Computed values

PBEsol predicts that K2MgZnF6 (Fm-3m) has an electron band mass of 0.51 m_0.

PBE+D3(BJ) gives Sn2HfS6 (R-3) an electron band mass of 0.49 m_0.

PBEsol+D3(BJ) gives ordered Mg0.5Cd0.5Cl2 (C2/m) an electron band mass of 0.43 m_0.

r²SCAN+rVV10 gives trigonal SbI3 (remark: doubtful) an electron band mass of 0.51 m_0.